First-principles data

TaN (P-6m2), S trapped at a vacancy of Ta, S next to 2 N | PBEsol on rescaled r²SCAN geometries (remark: not checked against measurements; the small cell strains the interstitial, raising its energy) | ZPE-uncorrected E_bind(S_i–vacancy) with attraction taken as positive: 4.49 eV | vacancy trap binding energy for the sulfur interstitial (attraction positive, r2SCAN ZPVE included): 4.53 eV
VSi2 (P6222), S trapped at a vacancy of V, S next to 6 Si and 1 V | r²SCAN (remark: not checked against measurements) | ZPE-uncorrected E_bind(S_i–vacancy) with attraction taken as positive: 3.58 eV | interstitial S–vacancy binding energy including zero-point energy (positive = attractive): 3.59 eV